Relaxed structures from a DFT study of the reaction La-O-H* + AlMe3 → La-O-AlMe2* + CH4 (next cycle's ligand exchange; following O-H* + LaCp3 → O-La(C5H5)2* + CpH and then O-La(C5H5)2* + H2O → O-La(C5H5)(OH)* + CpH and then O-La(C5H5)(OH)* + H2O → O-La(OH)2* + CpH; the grafted La is bonded to two O and two OH of the surface) on α-cristobalite SiO2(101) with 4.9 single silanols per nm²

They can include metastable forms, forms that only their symmetry keeps from distorting, and reference structures, such as a clean host or a free molecule. Many lattices were held, and may come from another functional. Learned potentials proposed many of the starting structures, and made any amorphous part.

A slab (5 C, 21 H, 1 La, 65 O and 32 Si atoms), relaxed in r2SCAN+rVV10 with the first 40 atoms held:
124
Lattice="12.8567 0 0 -2.0524 12.6918 0 0 0 25" pbc="T T F"
H 7.08 2.814 6
H 3.353 5.987 6
H -0.375 9.16 6
H 8.755 12.333 6
H 1.73 0.184 6.474
H 10.859 3.357 6.474
H 7.132 6.53 6.474
H 3.405 9.703 6.474
O 5.86 1.102 7.332
O 2.133 4.275 7.332
O 11.262 7.448 7.332
O 7.535 10.621 7.332
Si 6.589 2.542 7.355
Si 2.862 5.715 7.355
Si -0.866 8.888 7.355
Si 8.264 12.061 7.355
Si 2.254 0.294 7.843
O 9.266 0.518 7.774
Si 11.383 3.467 7.843
O 5.539 3.691 7.774
Si 7.656 6.64 7.843
O 1.812 6.864 7.774
Si 3.929 9.813 7.843
O 10.942 10.037 7.774
O 0 2.816 7.898
O 9.129 5.989 7.898
O 5.402 9.162 7.898
O 1.675 12.335 7.898
Si 5.232 0.017 8.345
O 2.383 1.84 8.29
Si 1.505 3.19 8.345
O 11.512 5.013 8.29
Si 10.634 6.363 8.345
O 7.785 8.186 8.29
Si 6.907 9.536 8.345
O 4.058 11.358 8.29
O 7.806 2.577 8.414
O 4.078 5.75 8.414
O 0.351 8.923 8.414
O 9.48 12.096 8.414
Si 5.374 4.895 8.847
Si 9.107 1.722 8.853
O 10.409 2.676 8.867
O 6.683 5.844 8.866
Si 1.652 8.065 8.852
O 2.953 9.024 8.866
Si 10.777 11.237 8.852
O -0.772 12.187 8.867
O 5.289 0.617 9.844
O 1.528 3.817 9.832
O 10.661 6.968 9.842
O 6.927 10.192 9.82
O 5.127 4.329 10.332
O 1.469 7.49 10.348
O 10.551 10.657 10.343
O 8.922 1.162 10.36
O 0.07 2.144 11.233
O 5.508 8.47 11.199
Si 4.559 0.426 11.265
Si 0.872 3.558 11.283
O 9.212 5.33 11.314
Si 10.027 6.731 11.305
Si 6.267 9.896 11.255
O 1.711 11.708 11.272
O 3.601 1.677 11.544
O -0.148 4.767 11.624
O 9.01 7.949 11.619
O 5.206 11.073 11.615
Si 9.393 1.355 11.897
Si 5.631 4.511 11.856
Si 1.948 7.703 11.881
Si 11.046 10.85 11.873
O 7.097 3.842 11.992
O 3.426 7.1 12.116
O -0.346 10.197 12.063
O 10.862 0.749 12.151
O 5.805 6.07 12.262
O 2.055 9.273 12.258
O -1.674 12.411 12.256
O 5.711 0.399 12.445
Si 12.42 1.109 12.378
O 9.456 2.903 12.35
O 2.008 3.543 12.427
Si 8.604 4.279 12.38
O 11.184 6.734 12.43
Si 4.976 7.452 12.355
O 7.422 9.929 12.383
Si 1.18 10.624 12.36
Si 5.019 12.226 12.72
O 8.33 0.529 12.808
Si 3.352 2.707 12.804
O 4.596 3.767 12.832
Si -0.332 5.885 12.79
O 0.905 6.929 12.83
Si 8.746 9.07 12.756
O 10.004 10.083 12.846
O -0.215 1.783 13.844
O 8.692 5.012 13.832
O 5.197 8.181 13.801
O 1.401 11.347 13.79
H 6.104 8.158 14.143
H 0.697 1.785 14.172
O 3.224 1.896 14.157
H 7.128 2.645 14.226
O -0.466 5.201 14.246
O 8.381 8.354 14.171
O 4.708 11.572 14.194
H -0.589 4.246 14.284
H 8.782 7.493 14.344
H 4.754 10.609 14.273
H 8.375 4.51 14.595
H 1.233 11.046 14.735
La 4.732 0.504 15.187
C 6.795 2.429 15.234
H 5.115 3.866 15.518
H 8.11 0.729 15.831
C 5.72 3.057 15.905
C 7.288 1.392 16.064
O 1.594 11.566 16.277
C 5.538 2.397 17.139
H 1.278 11.103 17.055
C 6.51 1.371 17.239
H 4.799 2.648 17.89
H 6.641 0.698 18.078

A slab (17 H, 1 La, 66 O and 32 Si atoms), relaxed in r2SCAN+rVV10 with the first 40 atoms held:
116
Lattice="12.8567 0 0 -2.0524 12.6918 0 0 0 25" pbc="T T F"
H 7.08 2.814 6
H 3.353 5.987 6
H -0.375 9.16 6
H 8.755 12.333 6
H 1.73 0.184 6.474
H 10.859 3.357 6.474
H 7.132 6.53 6.474
H 3.405 9.703 6.474
O 5.86 1.102 7.332
O 2.133 4.275 7.332
O 11.262 7.448 7.332
O 7.535 10.621 7.332
Si 6.589 2.542 7.355
Si 2.862 5.715 7.355
Si -0.866 8.888 7.355
Si 8.264 12.061 7.355
Si 2.254 0.294 7.843
O 9.266 0.518 7.774
Si 11.383 3.467 7.843
O 5.539 3.691 7.774
Si 7.656 6.64 7.843
O 1.812 6.864 7.774
Si 3.929 9.813 7.843
O 10.942 10.037 7.774
O 0 2.816 7.898
O 9.129 5.989 7.898
O 5.402 9.162 7.898
O 1.675 12.335 7.898
Si 5.232 0.017 8.345
O 2.383 1.84 8.29
Si 1.505 3.19 8.345
O 11.512 5.013 8.29
Si 10.634 6.363 8.345
O 7.785 8.186 8.29
Si 6.907 9.536 8.345
O 4.058 11.358 8.29
O 7.806 2.577 8.414
O 4.078 5.75 8.414
O 0.351 8.923 8.414
O 9.48 12.096 8.414
Si 10.775 11.236 8.85
Si 9.109 1.722 8.85
O 10.408 2.678 8.865
Si 5.379 4.894 8.853
O 6.68 5.851 8.863
Si 1.65 8.064 8.853
O 2.953 9.022 8.867
O -0.773 12.186 8.868
O 5.268 0.625 9.844
O 1.532 3.815 9.832
O 10.662 7.012 9.819
O 6.903 10.189 9.824
O 5.198 4.324 10.35
O 1.456 7.479 10.346
O 10.52 10.649 10.331
O 8.941 1.148 10.353
O 0.077 2.14 11.242
O 9.182 5.341 11.202
Si 9.977 6.752 11.25
O 5.439 8.522 11.226
Si 4.538 0.434 11.268
Si 0.869 3.559 11.28
Si 6.241 9.925 11.266
O 1.709 11.704 11.266
O 3.571 1.678 11.562
O -0.163 4.767 11.594
O 8.951 7.956 11.58
O 5.217 11.129 11.644
Si 9.412 1.383 11.886
Si 5.651 4.543 11.891
Si 1.915 7.69 11.886
Si 11.027 10.831 11.857
O -0.364 10.175 12.009
O 7.127 3.932 12.147
O 3.39 7.092 12.143
O 10.868 0.761 12.181
O -1.683 12.39 12.242
O 9.514 2.947 12.262
O 5.783 6.115 12.256
O 2.019 9.259 12.259
Si 1.152 10.619 12.344
O 5.694 0.435 12.444
Si 12.435 1.099 12.388
O 1.998 3.575 12.431
Si 8.673 4.322 12.364
O 11.129 6.755 12.384
Si 4.934 7.481 12.374
O 7.403 9.94 12.39
Si -0.402 5.892 12.736
Si 8.719 9.062 12.741
Si 5.018 12.297 12.73
O 8.317 0.616 12.807
Si 3.343 2.73 12.814
O 4.596 3.778 12.828
O 0.862 6.898 12.827
O 9.99 10.058 12.833
O 8.919 5.039 13.81
O 5.161 8.189 13.827
O 1.328 11.337 13.771
O -0.145 1.754 13.852
H 9.826 4.981 14.148
O 8.366 8.32 14.147
H 0.777 1.716 14.155
O 3.204 1.95 14.183
O -0.761 5.18 14.157
H 6.065 8.14 14.171
O 4.709 11.697 14.23
H 8.691 7.418 14.264
H -0.336 4.336 14.351
H 4.891 10.763 14.396
H 1.149 11.053 14.735
La 4.65 0.479 15.238
O 1.428 11.494 16.206
O 5.823 1.547 16.656
H 1.143 11.029 16.993
H 6.336 2.062 17.279

A slab (17 H, 1 La, 66 O and 32 Si atoms), relaxed in r2SCAN+rVV10 with the first 40 atoms held:
116
Lattice="12.8567 0 0 -2.0524 12.6918 0 0 0 25" pbc="T T F"
H 7.08 2.814 6
H 3.353 5.987 6
H -0.375 9.16 6
H 8.755 12.333 6
H 1.73 0.184 6.474
H 10.859 3.357 6.474
H 7.132 6.53 6.474
H 3.405 9.703 6.474
O 5.86 1.102 7.332
O 2.133 4.275 7.332
O 11.262 7.448 7.332
O 7.535 10.621 7.332
Si 6.589 2.542 7.355
Si 2.862 5.715 7.355
Si -0.866 8.888 7.355
Si 8.264 12.061 7.355
Si 2.254 0.294 7.843
O 9.266 0.518 7.774
Si 11.383 3.467 7.843
O 5.539 3.691 7.774
Si 7.656 6.64 7.843
O 1.812 6.864 7.774
Si 3.929 9.813 7.843
O 10.942 10.037 7.774
O 0 2.816 7.898
O 9.129 5.989 7.898
O 5.402 9.162 7.898
O 1.675 12.335 7.898
Si 5.232 0.017 8.345
O 2.383 1.84 8.29
Si 1.505 3.19 8.345
O 11.512 5.013 8.29
Si 10.634 6.363 8.345
O 7.785 8.186 8.29
Si 6.907 9.536 8.345
O 4.058 11.358 8.29
O 7.806 2.577 8.414
O 4.078 5.75 8.414
O 0.351 8.923 8.414
O 9.48 12.096 8.414
Si 5.374 4.894 8.847
Si 9.108 1.722 8.851
O 10.409 2.678 8.866
O 6.681 5.845 8.865
Si 1.652 8.065 8.852
O 2.953 9.024 8.866
Si 10.776 11.237 8.851
O -0.772 12.186 8.868
O 5.282 0.624 9.843
O 1.536 3.817 9.831
O 10.669 6.976 9.837
O 6.917 10.188 9.824
O 5.137 4.318 10.331
O 1.471 7.481 10.345
O 10.53 10.656 10.337
O 8.935 1.163 10.36
O 0.094 2.129 11.228
O 5.503 8.473 11.216
Si 4.559 0.416 11.268
Si 0.884 3.549 11.28
O 9.197 5.335 11.276
Si 10.025 6.729 11.293
Si 6.271 9.895 11.267
O 1.734 11.685 11.253
O 3.586 1.649 11.572
O -0.148 4.749 11.617
O 9.009 7.946 11.612
O 5.222 11.076 11.649
Si 9.412 1.365 11.895
Si 5.643 4.498 11.856
Si 1.949 7.685 11.879
Si 11.051 10.835 11.858
O 7.113 3.837 12
O -0.342 10.174 12.002
O 3.429 7.084 12.117
O 10.878 0.754 12.159
O 9.487 2.916 12.34
O 5.811 6.061 12.251
O 2.053 9.253 12.259
Si 1.178 10.606 12.335
O -1.663 12.394 12.252
O 5.715 0.402 12.445
Si 12.443 1.097 12.376
O 2.019 3.551 12.425
Si 8.622 4.282 12.358
O 11.179 6.722 12.421
Si 4.978 7.439 12.361
O 7.434 9.926 12.389
Si 5.031 12.25 12.731
O 8.338 0.558 12.808
Si 3.355 2.704 12.819
O 4.616 3.744 12.83
Si -0.341 5.867 12.779
O 0.904 6.903 12.822
Si 8.757 9.063 12.755
O 10.02 10.068 12.845
O -0.165 1.773 13.839
O 8.739 5.038 13.8
O 5.207 8.145 13.815
O 1.354 11.335 13.761
H 0.751 1.745 14.159
O 3.219 1.93 14.191
O -0.532 5.172 14.226
H 6.113 8.103 14.154
O 8.4 8.338 14.17
O 4.719 11.649 14.23
H -0.406 4.217 14.277
H 8.796 7.471 14.322
H 4.889 10.712 14.39
H 8.751 4.495 14.592
H 1.194 11.036 14.714
La 4.692 0.476 15.22
O 1.517 11.493 16.226
O 6.022 1.612 16.455
H 1.209 11.007 16.992
H 6.592 2.059 17.081

A slab (17 H, 1 La, 66 O and 32 Si atoms), relaxed in r2SCAN+rVV10 with the first 40 atoms held:
116
Lattice="12.8567 0 0 -2.0524 12.6918 0 0 0 25" pbc="T T F"
H 7.08 2.814 6
H 3.353 5.987 6
H -0.375 9.16 6
H 8.755 12.333 6
H 1.73 0.184 6.474
H 10.859 3.357 6.474
H 7.132 6.53 6.474
H 3.405 9.703 6.474
O 5.86 1.102 7.332
O 2.133 4.275 7.332
O 11.262 7.448 7.332
O 7.535 10.621 7.332
Si 6.589 2.542 7.355
Si 2.862 5.715 7.355
Si -0.866 8.888 7.355
Si 8.264 12.061 7.355
Si 2.254 0.294 7.843
O 9.266 0.518 7.774
Si 11.383 3.467 7.843
O 5.539 3.691 7.774
Si 7.656 6.64 7.843
O 1.812 6.864 7.774
Si 3.929 9.813 7.843
O 10.942 10.037 7.774
O 0 2.816 7.898
O 9.129 5.989 7.898
O 5.402 9.162 7.898
O 1.675 12.335 7.898
Si 5.232 0.017 8.345
O 2.383 1.84 8.29
Si 1.505 3.19 8.345
O 11.512 5.013 8.29
Si 10.634 6.363 8.345
O 7.785 8.186 8.29
Si 6.907 9.536 8.345
O 4.058 11.358 8.29
O 7.806 2.577 8.414
O 4.078 5.75 8.414
O 0.351 8.923 8.414
O 9.48 12.096 8.414
Si 9.11 1.723 8.846
Si 5.38 4.893 8.85
Si 10.776 11.237 8.849
O 10.409 2.679 8.864
O 6.679 5.853 8.863
Si 1.65 8.063 8.851
O 2.951 9.022 8.869
O -0.771 12.186 8.869
O 5.276 0.621 9.846
O 1.542 3.814 9.833
O 10.673 7.022 9.814
O 6.875 10.179 9.834
O 8.95 1.145 10.345
O 5.205 4.295 10.335
O 1.442 7.463 10.336
O 10.527 10.657 10.335
O 0.103 2.131 11.242
O 9.175 5.367 11.188
Si 9.985 6.768 11.244
Si 4.562 0.423 11.275
Si 0.886 3.553 11.282
O 5.433 8.554 11.306
Si 6.244 9.951 11.304
O 1.721 11.695 11.269
O 3.586 1.661 11.579
O -0.15 4.755 11.603
O 8.974 7.977 11.579
O 5.25 11.17 11.705
Si 9.434 1.409 11.867
Si 5.677 4.537 11.866
Si 1.926 7.657 11.869
Si 11.036 10.833 11.86
O -0.356 10.168 12.008
O 7.15 3.918 12.127
O 3.394 7.038 12.094
O 10.88 0.76 12.164
O 9.568 2.978 12.212
O 5.81 6.111 12.194
O 2.034 9.231 12.23
Si 8.691 4.329 12.341
Si 1.169 10.583 12.309
O -1.662 12.391 12.255
Si 12.443 1.095 12.384
O 2.019 3.568 12.433
O 11.139 6.749 12.377
Si 4.926 7.45 12.391
O 7.435 9.957 12.397
O 5.685 0.402 12.472
Si -0.396 5.885 12.736
O 8.326 0.703 12.807
Si 3.373 2.738 12.808
O 4.622 3.784 12.818
O 0.871 6.888 12.826
Si 8.739 9.07 12.753
O 10.013 10.066 12.847
Si 5.059 12.337 12.802
O 8.926 5.025 13.8
O 1.357 11.283 13.767
O -0.16 1.758 13.852
O 5.049 8.026 13.897
H 9.838 4.992 14.127
H 0.755 1.721 14.171
O 3.253 1.976 14.197
O -0.763 5.179 14.159
H 8.669 7.395 14.237
H 5.926 8.247 14.232
O 8.418 8.324 14.159
O 4.848 11.774 14.31
H -0.347 4.33 14.35
H 1.03 10.982 14.651
H 5.096 12.42 15.042
La 4.602 0.401 15.163
O 6.582 0.955 16.044
O 1.266 11.693 16.298
H 7.255 1.502 16.452
H 0.977 11.229 17.085

A slab (17 H, 1 La, 66 O and 32 Si atoms), relaxed in r2SCAN+rVV10 with the first 40 atoms held:
116
Lattice="12.8567 0 0 -2.0524 12.6918 0 0 0 27.5" pbc="T T F"
H 7.08 2.814 6
H 3.353 5.987 6
H -0.375 9.16 6
H 8.755 12.333 6
H 1.73 0.184 6.474
H 10.859 3.357 6.474
H 7.132 6.53 6.474
H 3.405 9.703 6.474
O 5.86 1.102 7.332
O 2.133 4.275 7.332
O 11.262 7.448 7.332
O 7.535 10.621 7.332
Si 6.589 2.542 7.355
Si 2.862 5.715 7.355
Si -0.866 8.888 7.355
Si 8.264 12.061 7.355
Si 2.254 0.294 7.843
O 9.266 0.518 7.774
Si 11.383 3.467 7.843
O 5.539 3.691 7.774
Si 7.656 6.64 7.843
O 1.812 6.864 7.774
Si 3.929 9.813 7.843
O 10.942 10.037 7.774
O 0 2.816 7.898
O 9.129 5.989 7.898
O 5.402 9.162 7.898
O 1.675 12.335 7.898
Si 5.232 0.017 8.345
O 2.383 1.84 8.29
Si 1.505 3.19 8.345
O 11.512 5.013 8.29
Si 10.634 6.363 8.345
O 7.785 8.186 8.29
Si 6.907 9.536 8.345
O 4.058 11.358 8.29
O 7.806 2.577 8.414
O 4.078 5.75 8.414
O 0.351 8.923 8.414
O 9.48 12.096 8.414
Si 9.11 1.723 8.846
Si 10.775 11.237 8.849
O 10.409 2.68 8.864
Si 5.379 4.893 8.85
O 6.679 5.852 8.862
Si 1.649 8.062 8.851
O 2.951 9.022 8.868
O -0.772 12.186 8.869
O 5.276 0.62 9.848
O 1.541 3.814 9.833
O 10.673 7.02 9.815
O 6.876 10.178 9.835
O 8.949 1.146 10.344
O 5.204 4.294 10.335
O 1.439 7.464 10.337
O 10.527 10.657 10.336
O 0.105 2.127 11.242
O 9.18 5.362 11.189
Si 9.988 6.764 11.246
Si 4.563 0.417 11.276
Si 0.887 3.55 11.282
O 5.437 8.548 11.304
Si 6.247 9.946 11.305
O 1.725 11.688 11.269
O 3.585 1.654 11.585
O -0.152 4.749 11.604
O 8.975 7.971 11.583
O 5.252 11.164 11.71
Si 9.434 1.406 11.866
Si 5.677 4.533 11.866
Si 1.926 7.653 11.87
Si 11.037 10.831 11.86
O -0.355 10.166 12.008
O 7.152 3.914 12.123
O 3.395 7.034 12.088
O 10.881 0.758 12.161
O 9.569 2.974 12.216
O 5.81 6.106 12.198
O 2.033 9.225 12.237
Si 8.692 4.325 12.341
Si 1.17 10.579 12.312
O -1.661 12.388 12.256
Si 12.444 1.093 12.384
O 2.021 3.565 12.431
O 11.142 6.746 12.379
Si 4.926 7.447 12.389
O 7.438 9.951 12.398
O 5.686 0.396 12.474
Si -0.395 5.88 12.738
O 8.327 0.698 12.806
Si 3.373 2.734 12.811
O 4.625 3.777 12.819
O 0.874 6.88 12.828
Si 8.742 9.066 12.756
O 10.015 10.063 12.848
Si 5.06 12.331 12.806
O 8.924 5.022 13.8
O 1.355 11.282 13.768
O -0.16 1.756 13.852
O 5.045 8.025 13.893
H 9.837 4.991 14.127
H 0.754 1.719 14.172
O 3.249 1.976 14.2
O -0.762 5.173 14.161
H 8.666 7.389 14.236
H 5.921 8.248 14.23
O 8.424 8.321 14.163
H -0.355 4.318 14.345
O 4.85 11.771 14.314
H 1.027 10.984 14.653
H 5.092 12.421 15.044
La 4.599 0.399 15.161
O 6.58 0.957 16.038
O 1.263 11.691 16.297
H 7.255 1.508 16.438
H 0.976 11.228 17.085

A slab (1 Al, 3 C, 26 H, 1 La, 66 O and 32 Si atoms), relaxed in r2SCAN+rVV10 with the first 40 atoms held:
129
Lattice="12.8567 0 0 -2.0524 12.6918 0 0 0 27.5" pbc="T T F"
H 7.08 2.814 6
H 3.353 5.987 6
H -0.375 9.16 6
H 8.755 12.333 6
H 1.73 0.184 6.474
H 10.859 3.357 6.474
H 7.132 6.53 6.474
H 3.405 9.703 6.474
O 5.86 1.102 7.332
O 2.133 4.275 7.332
O 11.262 7.448 7.332
O 7.535 10.621 7.332
Si 6.589 2.542 7.355
Si 2.862 5.715 7.355
Si -0.866 8.888 7.355
Si 8.264 12.061 7.355
Si 2.254 0.294 7.843
O 9.266 0.518 7.774
Si 11.383 3.467 7.843
O 5.539 3.691 7.774
Si 7.656 6.64 7.843
O 1.812 6.864 7.774
Si 3.929 9.813 7.843
O 10.942 10.037 7.774
O 0 2.816 7.898
O 9.129 5.989 7.898
O 5.402 9.162 7.898
O 1.675 12.335 7.898
Si 5.232 0.017 8.345
O 2.383 1.84 8.29
Si 1.505 3.19 8.345
O 11.512 5.013 8.29
Si 10.634 6.363 8.345
O 7.785 8.186 8.29
Si 6.907 9.536 8.345
O 4.058 11.358 8.29
O 7.806 2.577 8.414
O 4.078 5.75 8.414
O 0.351 8.923 8.414
O 9.48 12.096 8.414
Si 9.108 1.724 8.847
Si 5.373 4.893 8.841
O 10.41 2.677 8.867
O 6.681 5.843 8.866
Si 1.652 8.062 8.851
O 2.951 9.025 8.865
Si 10.777 11.237 8.852
O -0.772 12.187 8.867
O 5.291 0.628 9.843
O 1.542 3.801 9.841
O 10.677 6.981 9.834
O 6.898 10.184 9.831
O 8.925 1.161 10.35
O 5.129 4.287 10.309
O 1.474 7.458 10.335
O 10.543 10.661 10.343
O 1.742 11.663 11.214
Si 4.571 0.39 11.262
O 0.131 2.109 11.259
Si 0.914 3.532 11.304
O 9.25 5.31 11.272
Si 10.053 6.717 11.296
O 5.523 8.476 11.258
Si 6.287 9.896 11.296
O 3.602 1.616 11.608
O 9.029 7.92 11.633
O -0.116 4.728 11.654
O 5.248 11.073 11.718
Si 5.678 4.478 11.814
Si 9.434 1.361 11.871
O 7.143 3.795 11.925
Si 1.985 7.658 11.86
Si 11.066 10.823 11.866
O -0.324 10.159 12.007
O 10.891 0.717 12.098
O 3.457 7.039 12.078
O 5.861 6.039 12.183
O 2.09 9.234 12.21
O 9.528 2.909 12.321
Si 8.634 4.261 12.333
Si 1.206 10.574 12.291
O -1.643 12.377 12.281
Si 12.441 1.073 12.382
O 2.056 3.519 12.446
O 11.214 6.707 12.416
Si 5.003 7.397 12.363
O 7.475 9.921 12.39
O 5.701 0.339 12.459
O 8.367 0.573 12.802
Si 3.41 2.703 12.83
O 4.663 3.743 12.814
Si -0.301 5.87 12.797
O 0.941 6.905 12.827
Si 8.781 9.044 12.771
Si 5.058 12.268 12.776
O 10.051 10.044 12.854
O 1.414 11.294 13.732
O 8.685 5.011 13.781
O -0.273 1.736 13.862
O 5.181 7.998 13.856
H 0.62 1.801 14.223
O 3.341 1.961 14.232
H 6.084 8.104 14.185
O 8.43 8.335 14.192
H 6.666 2.103 14.317
H 12.11 4.315 14.332
O -0.422 5.219 14.27
H 8.8 7.456 14.342
O 4.759 11.783 14.316
H 8.228 4.555 14.499
H 0.996 11.097 14.627
H 5.499 11.793 14.952
H 8.073 2.653 15.133
La 4.631 0.368 15.188
C 7.027 2.358 15.324
H 7.259 12.566 15.505
H 6.485 3.263 15.632
O 1.096 11.708 16.148
C 6.756 12.453 16.478
H 6.399 11.413 16.552
Al 7.482 1.194 16.931
H 0.529 11.404 16.859
O 5.854 0.409 17.242
H 7.571 12.498 17.211
H 3.644 12.573 18.028
H 8.919 2.914 18.206
C 7.996 2.361 18.422
H 7.229 3.108 18.658
H 8.187 1.801 19.346

A slab (1 Al, 3 C, 26 H, 1 La, 66 O and 32 Si atoms), relaxed in r2SCAN+rVV10 with the first 40 atoms held:
129
Lattice="12.8567 0 0 -2.0524 12.6918 0 0 0 27.5" pbc="T T F"
H 7.08 2.814 6
H 3.353 5.987 6
H -0.375 9.16 6
H 8.755 12.333 6
H 1.73 0.184 6.474
H 10.859 3.357 6.474
H 7.132 6.53 6.474
H 3.405 9.703 6.474
O 5.86 1.102 7.332
O 2.133 4.275 7.332
O 11.262 7.448 7.332
O 7.535 10.621 7.332
Si 6.589 2.542 7.355
Si 2.862 5.715 7.355
Si -0.866 8.888 7.355
Si 8.264 12.061 7.355
Si 2.254 0.294 7.843
O 9.266 0.518 7.774
Si 11.383 3.467 7.843
O 5.539 3.691 7.774
Si 7.656 6.64 7.843
O 1.812 6.864 7.774
Si 3.929 9.813 7.843
O 10.942 10.037 7.774
O 0 2.816 7.898
O 9.129 5.989 7.898
O 5.402 9.162 7.898
O 1.675 12.335 7.898
Si 5.232 0.017 8.345
O 2.383 1.84 8.29
Si 1.505 3.19 8.345
O 11.512 5.013 8.29
Si 10.634 6.363 8.345
O 7.785 8.186 8.29
Si 6.907 9.536 8.345
O 4.058 11.358 8.29
O 7.806 2.577 8.414
O 4.078 5.75 8.414
O 0.351 8.923 8.414
O 9.48 12.096 8.414
Si 5.374 4.892 8.845
Si 9.109 1.725 8.851
O 10.411 2.677 8.866
O 6.68 5.845 8.865
Si 1.651 8.064 8.854
O 2.952 9.024 8.865
Si 10.776 11.236 8.853
O -0.773 12.187 8.868
O 5.266 0.622 9.846
O 1.533 3.81 9.834
O 10.673 7.002 9.824
O 6.926 10.17 9.83
O 5.138 4.289 10.316
O 1.468 7.479 10.345
O 10.535 10.663 10.344
O 8.939 1.189 10.372
O 9.174 5.358 11.205
Si 4.531 0.422 11.265
O 0.085 2.14 11.253
Si 0.881 3.558 11.287
Si 10.004 6.752 11.267
O 5.443 8.542 11.273
Si 6.26 9.933 11.276
O 1.693 11.699 11.263
O 3.577 1.668 11.584
O -0.153 4.759 11.611
O 8.989 7.968 11.59
O 5.272 11.185 11.588
Si 5.644 4.514 11.833
Si 9.41 1.422 11.903
Si 1.935 7.686 11.884
Si 11.032 10.841 11.875
O 7.116 3.858 11.997
O -0.362 10.185 12.047
O 3.408 7.076 12.132
O 10.859 0.787 12.201
O 5.811 6.087 12.161
O 9.502 2.976 12.336
Si 8.619 4.337 12.331
O 2.035 9.257 12.254
Si 1.165 10.61 12.35
O -1.691 12.401 12.27
Si 12.432 1.112 12.402
O 2.013 3.565 12.437
O 11.15 6.729 12.403
Si 4.957 7.443 12.377
O 7.417 9.946 12.407
O 5.679 0.392 12.45
Si 5.033 12.303 12.713
O 8.313 0.653 12.834
Si 3.361 2.733 12.826
O 4.617 3.777 12.823
Si -0.371 5.88 12.767
O 0.876 6.913 12.823
Si 8.735 9.063 12.756
O 9.994 10.075 12.853
O 8.736 5.138 13.745
O 1.368 11.34 13.778
O -0.172 1.779 13.87
O 5.185 8.028 13.871
H 0.746 1.759 14.182
O 3.252 1.973 14.21
O -0.598 5.18 14.209
H 8.696 7.388 14.226
H 6.101 8.089 14.175
O 8.397 8.306 14.155
O 4.722 11.654 14.183
H -0.384 4.244 14.286
H 9.033 4.644 14.521
H 1.246 11.015 14.72
H 5.467 11.446 14.764
H 7.515 12.021 14.974
La 4.736 0.474 15.181
H 9.886 3.026 15.17
O 6.564 1.298 16.034
C 7.19 12.264 15.996
Al 8.257 1.275 16.074
C 9.278 2.944 16.081
H 8.608 3.806 16.175
O 1.613 11.516 16.276
H 6.655 11.393 16.399
H 8.121 12.331 16.571
H 9.989 2.996 16.912
H 1.486 10.919 17.014
H 7.458 1.273 18.539
H 9.225 0.922 18.632
C 8.338 1.23 19.187
H 8.509 2.214 19.62
H 8.152 0.501 19.975

A slab (1 Al, 3 C, 26 H, 1 La, 66 O and 32 Si atoms), relaxed in r2SCAN+rVV10 with the first 40 atoms held:
129
Lattice="12.8567 0 0 -2.0524 12.6918 0 0 0 27.5" pbc="T T F"
H 7.08 2.814 6
H 3.353 5.987 6
H -0.375 9.16 6
H 8.755 12.333 6
H 1.73 0.184 6.474
H 10.859 3.357 6.474
H 7.132 6.53 6.474
H 3.405 9.703 6.474
O 5.86 1.102 7.332
O 2.133 4.275 7.332
O 11.262 7.448 7.332
O 7.535 10.621 7.332
Si 6.589 2.542 7.355
Si 2.862 5.715 7.355
Si -0.866 8.888 7.355
Si 8.264 12.061 7.355
Si 2.254 0.294 7.843
O 9.266 0.518 7.774
Si 11.383 3.467 7.843
O 5.539 3.691 7.774
Si 7.656 6.64 7.843
O 1.812 6.864 7.774
Si 3.929 9.813 7.843
O 10.942 10.037 7.774
O 0 2.816 7.898
O 9.129 5.989 7.898
O 5.402 9.162 7.898
O 1.675 12.335 7.898
Si 5.232 0.017 8.345
O 2.383 1.84 8.29
Si 1.505 3.19 8.345
O 11.512 5.013 8.29
Si 10.634 6.363 8.345
O 7.785 8.186 8.29
Si 6.907 9.536 8.345
O 4.058 11.358 8.29
O 7.806 2.577 8.414
O 4.078 5.75 8.414
O 0.351 8.923 8.414
O 9.48 12.096 8.414
Si 9.11 1.723 8.847
Si 5.38 4.893 8.849
Si 10.78 11.238 8.85
O 10.408 2.68 8.864
O 6.677 5.854 8.863
Si 1.647 8.065 8.853
O 2.954 9.018 8.868
O -0.772 12.191 8.866
O 5.281 0.626 9.841
O 1.535 3.832 9.822
O 10.639 7.008 9.822
O 6.887 10.145 9.848
O 8.948 1.147 10.349
O 5.218 4.29 10.335
O 1.413 7.499 10.346
O 10.569 10.655 10.338
O 0.046 2.17 11.206
O 9.114 5.394 11.228
Si 4.551 0.43 11.261
Si 0.847 3.58 11.255
Si 9.955 6.784 11.262
Si 6.263 9.935 11.322
O 1.75 11.686 11.277
O 5.401 8.57 11.365
O 3.553 1.657 11.532
O -0.176 4.791 11.567
O 8.966 8.01 11.605
O 5.268 11.176 11.673
Si 9.427 1.414 11.873
Si 5.639 4.521 11.88
Si 1.9 7.669 11.881
Si 11.066 10.877 11.863
O 3.364 7.019 12.054
O -0.329 10.224 12.07
O 10.873 0.779 12.182
O 9.531 2.987 12.213
O 7.108 3.896 12.193
O 5.769 6.093 12.221
O -1.645 12.447 12.21
O 2.034 9.231 12.295
O 5.699 0.457 12.442
Si 12.439 1.132 12.368
O 1.975 3.574 12.409
Si 8.657 4.337 12.371
O 11.116 6.753 12.385
Si 4.888 7.435 12.403
O 7.432 9.95 12.433
Si 1.205 10.614 12.372
Si -0.42 5.889 12.735
Si 5.042 12.348 12.747
O 8.32 0.69 12.811
Si 3.31 2.716 12.769
O 4.565 3.756 12.796
O 0.848 6.893 12.835
Si 8.776 9.107 12.792
O 10.013 10.148 12.838
O -0.135 1.801 13.826
O 8.863 5.002 13.842
O 1.441 11.361 13.794
O 5.064 8.042 13.898
H 6.819 2.592 14.031
H 0.784 1.752 14.133
O 3.147 1.915 14.13
O -0.771 5.148 14.141
H 9.766 5.013 14.193
O 8.657 8.405 14.238
H -0.387 4.278 14.302
H 8.454 7.464 14.281
O 4.728 11.777 14.256
H 4.975 10.874 14.49
H 5.166 7.387 14.607
H 1.447 10.993 14.723
O 6.453 2.257 14.857
H 6.361 5.593 14.965
La 4.718 0.625 15.154
H 4.649 5.143 15.167
C 5.624 5.182 15.669
Al 6.27 3.398 16.281
O 1.964 11.509 16.268
H 5.552 5.877 16.516
H 8.746 3.887 16.798
H 3.753 2.404 16.929
H 1.806 10.953 17.033
C 4.793 2.389 17.297
C 7.919 3.425 17.351
H 8.259 2.424 17.642
H 4.976 1.399 17.752
H 4.754 3.047 18.175
H 7.808 4.002 18.278
